First-principles data

| formula | symmetry | case | method | remark | formation energy per atom [eV atom⁻¹] | lab value |
|---|---|---|---|---|---|---|
| triclinic YScTl2Se4 | P-1 | ordered P-1 structure | PET-MAD-S 1.6 (machine-learned potential) | - | -1.56 | - |
| orthorhombic Li2MgF4 | Cmmm | - | PBEsol+D3(BJ) | doubtful: it includes the strain energy of another functional's geometry | -3.16 | - |
| monoclinic RbAsI4O12 | C2 | - | MACE-MPA-0 (machine-learned potential) | - | -0.82 | - |
| Ba3PbO4 | Cmmm | - | DFT-r2SCAN | - | -2.34 | - |
| C14 NbCo2 | - | - | DFT-PBEsol | - | -0.20 | NbCo2 (Fd-3m): formation enthalpy = -13.7 kcal/mol (298 K) |
| orthorhombic Sr4AuIn3 | Pmm2 | - | DFT-PBEsol | doubtful: it relaxed to a cell whose proportions differ from the given one's by over 8% | -0.49 | - |
| trigonal Pt2Si3 | P-3m1 | - | SevenNet-0 (machine-learned potential) | - | -0.42 | - |
| orthorhombic copper zinc germanium sulfide | Aem2 | - | PET-OMat-S (machine-learned potential) | - | -0.46 | - |
| orthorhombic Y2AlSi | Amm2 | - | optB86b-vdW | - | -0.71 | - |
| rhombohedral MgHgPt3Si | R3m | - | PET-OMAD-S (machine-learned potential) | - | -0.58 | - |
| alpha-silver antimony sulfide | C2/c | initial symmetry: Cc (No. 9) | PET-OMat-S (machine-learned potential) | - | -0.20 | AgSbS2 (phase not stated): formation enthalpy = -103 kJ/mol (298 K, EMF) |
| trigonal Sc6N | P-31m | - | DFT-PBEsol | - | -0.53 | - |
| monoclinic TaCr2MnO8 | Cm | - | N12 | doubtful: it includes the strain energy of another functional's geometry | -2.00 | - |
| PbCdSn4S6 | P2/m | - | optPBE-vdW | - | -0.59 | - |
| Pb3Sn3Se4Te2 | C2/m | - | DFT-PBEsol | - | -0.42 | - |
| rhombohedral Lu4AuCu2Ga | R-3m | - | DFT-PBEsol | - | -0.49 | - |